## polar o-phase (Pca21) Hf0.5Zr0.5O2 (001) film with 6 layers of metal ions and vacuum on both sides, polar axis c, Hf and Zr in alternate planes, at +1.5% biaxial strain, bare, faces named by its polarization as cut
r2SCAN+rVV10 results
remark: not checked against measurements; the film left that phase as it relaxed, and what it became depends on the search
mean cation–O bond length for 2-coordinate O on the positively polarized surface: 1.97 Å
avg. Bader charge of O (CN = 2, +P surface): -1.21 e
mean cation–O bond length for 4-coordinate O on the positively polarized surface: 2.24 Å
avg. Bader charge of O (CN = 4, +P surface): -1.38 e

## TiN(111), with a full layer of O in the places of the next N, and H on one O in three, C atom (in C6H19N2Si, which has no bond to the surface; bonded to 3 H and Si; C-Si 1.84 Å) of reacted SiMe2(NMe2)2 (turned into C6H19N2Si (with H from the slab, with no bond to the surface)), coverage 1.08 per nm²
r2SCAN ΔSCF on r2SCAN+rVV10 geometries results
remark: not checked against measurements; an idealized termination; other products may be lower; the hole is probably overscreened in this small cell; a charge-transfer final state, so the main line may lie higher
binding-energy shift ΔEB of the C 1s level from that of C bound to 3 H and Si in gaseous (CH3)2Si[N(CH3)2]2 after addition of the adsorbate-free surface's work function φ: -0.18 eV
final-state (screening) part of the C 1s shift (relative to C bonded to 3 H and Si in gaseous SiMe2(NMe2)2, after adding the adsorbate-free surface's work function): -1.48 eV

## amorphous InGaZnO4 of low density (4.75 g/cm³), O atom (bonded to 1 In, 1 Ga and 1 Zn; 2.68 Å from the defect) at an O vacancy holding two H (charge 0; as two H on metals; the missing O was bonded to 2 In and 1 Zn; nearest metals In at 2.1 Å, In at 2.5 Å, Zn at 2.5 Å, Zn at 2.6 Å and Zn at 3.7 Å)
r²SCAN results
remark: not checked against measurements; a learned potential made the glass; with the core hole its sign may differ
initial-state contribution to the O 1s binding energy shift from the average over O atoms in the defect-free film: 0.32 eV
initial-state O 1s core-level binding energy shift relative to the same atom in the defect-free structure: 0.60 eV

## ZB InAs, N atom occupying an As lattice site (NAs), growth conditions chosen to minimise the dopant's formation energy, chemical potentials of -1.03 eV (N) and -0.72 eV (As) referenced to the elements
r2SCAN+rVV10 with HSE06 band edges results
remark: not checked against measurements
formation energy (charge 0, Fermi level at VBM): 1.85 eV
formation energy (charge -1, Fermi level at VBM): 2.97 eV
defect formation energy at mid-gap: 1.85 eV

## heavily arsenic-doped 3C-SiC (F-43m, doping concentration 3.0×10²¹ cm⁻³, 6.25% C-site substitution), periodically doped with neutral impurities, r2SCAN cell parameters from before doping, excluding SOC
HSE06 on r2SCAN geometries results
remark: this method missed its lab check
rigid-band electron optical effective mass of the undoped host at equal carrier density: 0.402 m0
unscreened free-carrier plasma energy from rigid filling of the undoped host's conduction bands to the same electron concentration: 3.22 eV

## surface step RuH(PF3)(ads) → RuH(ads) + PF3(ads) on CsCl-structured RuSi(110) with mixed Ru/Si termination
RPBE//rev-vdW-DF2 results
remark: this method puts whole depositions too far uphill
ΔrE for separately adsorbed species: 0.42 eV

## Si(111), with one H on each top Si atom, etch step (*Si)SiHCl2 → *SiCl + SiHCl(g) (SiHCl leaving), 1.15 nm² cell
r2SCAN+rVV10 results
remark: its k-points omit Γ, so the gap may be too wide
slab HOMO energy vs. vacuum before the reaction step: -5.32 eV
E_LUMO (slab, before reaction, vs. vacuum): -3.88 eV
vacuum-referenced energy of the slab's highest occupied state after reaction and desorption of any volatile product: -5.25 eV
E_LUMO of the reacted slab (E_vac = 0, any gas product removed): -3.83 eV

## gaseous SnH2Et2, name: diethyldihydridotin
ωB97M-V//ωB97X-D3(BJ) results
proportion of C 2p character in the vertically ionised molecular orbital: 63 %
proportion of Sn 5p character in the vertically ionised molecular orbital: 19 %
proportion of H 1s character in the vertically ionised molecular orbital: 13 %
RMS radius of the orbital vacated by vertical ionization: 2.1 Å

## gaseous Ru(CO)3(OH2), name: aquatricarbonylruthenium
ωB97M-V//ωB97X-D3(BJ) results
ruthenium 4d content of the orbital containing the added electron in the fragmented negative ion: 34 %
carbon 2p content of the orbital containing the added electron in the fragmented negative ion: 29 %
oxygen 2p content of the orbital containing the added electron in the fragmented negative ion: 12 %
carbon 2s content of the orbital containing the added electron in the fragmented negative ion: 11 %
proportion of the fragmented anion's extra-electron orbital not accounted for by shells occupied in the isolated atoms: 9 %
excess-electron orbital RMS radius, dissociated anion: 1.9 Å

## wurtzite Al0.75Sc0.25N with C on 2.08% of the anion sites and O on 2.08% of the anion sites, stress-free, one quasi-random Al36Sc12CN46O cell, single domain
r2SCAN+rVV10 results
e33 (clamped-ion): -0.48 C/m²
ionic contribution to the piezoelectric coefficient e33: 2.87 C/m²
C33 at fixed internal atomic coordinates: 383 GPa

## polar o-phase (Pca21) ZrO2 (001) film with 6 layers of metal ions and vacuum on both sides, P ∥ c, 1×2 supercell of area 53 Å², 2 OH⁻/H⁺ adsorbate pairs on the +/− polar faces, 1 Sr on Zr sites plus 1 V_O, dopants in the first cation layer at the − face
one-shot HSE06 on r2SCAN+rVV10 orbitals and geometries results
remark: the same calculation in r2SCAN+rVV10 missed its lab check
segregation energy from the film's middle (negative if favorable): -1.444 eV per Sr

## amorphous In-Ga-Zn-O (In:Ga:Zn = 3:1:2), In atom (bonded to 5 O; 2.57 Å from the defect) at interstitial H (charge +1; as a hydroxyl; nearest metals Zn at 2.3 Å, Zn at 2.3 Å, In at 2.6 Å, In at 2.9 Å and In at 3.0 Å)
LAK on r2SCAN geometries results
remark: such values missed their lab check, which had only other elements; a learned potential made the glass
¹¹⁵In NMR quadrupolar coupling parameter C_Q: 257 MHz

## single Cl-for-O substitution in an amorphous oxide with cation composition In:Ga:Zn = 4:2:3, O site originally coordinated by three In atoms at 2.07, 2.10 and 2.17 Å
r²SCAN results
remark: a learned potential made the glass; not checked against measurements; one site in one model; the ion has left its site, so it's more like an interstitial near a neutral vacancy; in a larger cell the conduction band may take its electrons
(1+/1-) thermodynamic transition level below the conduction band edge: -0.93 eV

## O-deficient site (V_O) with 2 H added, close to the a-SiO2/a-InGaZnO4 interface, distance from interface 1 into the amorphous InGaZnO4: 2.2 Å
HSE06 results
remark: one site in one model; the passivant doesn't stay bonded at the defect; this method missed its lab check
isotropic HFCC (69Ga) of the atom with the largest spin population, charge state +3: 1716.9 MHz

## hydroxylated (-111) surface of monoclinic HfO2, bearing 2.3 terminal and 2.3 bridging OH groups per square nanometre, reaction O-H* + O-HfBr3* → (O)2HfBr2* + HBr (later ligand exchange; following O-H* + HfBr4 → O-HfBr3* + HBr; the grafted Hf is bonded to two O and one OH of the surface), 1.31 nm² simulation cell
RPBE//r2SCAN+rVV10 results
remark: not checked against measurements
overall reaction energy to separated products, best site found: 0.94 eV

## I in place of one Ni atom 3.8 Å below the Si-terminated NiSi2(111) surface, I relaxes off the site
rev-vdW-DF2 results
remark: a host atom moved far off its site; metastable, as a structure with a displaced host atom lies lower
I height above the topmost atoms of the clean surface: -2.75 Å
shift of I from its lattice site: 1.06 Å
shortest I–Si distance: 2.53 Å
partial charge on I from Bader analysis: -0.34 e
maximum displacement of the host atoms: 1.22 Å